{"formula": "MgO", "sg": "Fm-3m", "case": "B–H defect pair (B_Mg–Hᵢ), charge +1, spin 1/2, about Cs symmetry, nucleus: Mg with 6 O at 2.07 to 2.12 Å, 4.69 Å from the atom with the most spin", "xc": "HSE06", "remark": "this charge is never the stable one", "e²qQ/h for ²⁵Mg [MHz]": 2.89, "quadrupolar asymmetry parameter ηQ": 0.05, "spin density integrated over the atom's Voronoi cell [electrons]": 0.013, "site-projected net spin of s character (PAW sphere) [electrons]": 0.003, "local p-channel spin population (PAW-sphere projection) [electrons]": 0.003, "Nd↑ − Nd↓ in the atom's PAW sphere [electrons]": 0.001}